{"formula": "hydrogen interstitial close to the amorphous Al2O3/amorphous SiO2 interface", "case": "d = 1.5 Å from interface 1 into a-Al2O3, bonding: 1 O (q = +1), 2 Al (q = -1)", "xc": "TASK", "remark": "one site in one model; shallow levels aren't counted; its depth differs with its charge", "stable charge with the Fermi level at the VBM of amorphous Al2O3 [e]": 1, "stable charge with the Fermi level at the CBM of amorphous Al2O3 [e]": -1}